First-principles data

compound	symmetry	theory	remark	net magnetic moment [μB/atom]
Ba1 S2 Y1	R3̄m, rhombohedral	DFT (r2SCAN)	-	0.00
Sr5V3O13	P-3	r2SCAN+U	-	0.00
Al4 F30 In4 Mg1 Pb1	P1̄, triclinic	r2SCAN+rVV10	-	0.00
YCuTh2O5Se	P4/nmm	DFT (r2SCAN)	-	0.00
C4 Cr4 Mo1 N1	P321, trigonal	DFT (r2SCAN)	-	0.00
C6 Cd1 Mg1 Te4 Zr12	P6̄, hexagonal	DFT (r2SCAN)	-	0.00
ZnSiO2(OH)2	P2/c	r2SCAN+D4	-	0.00
I12 Li1 Pt1 Sc6	R3̄, rhombohedral	r2SCAN+rVV10	the magnetic order is undecided	0.05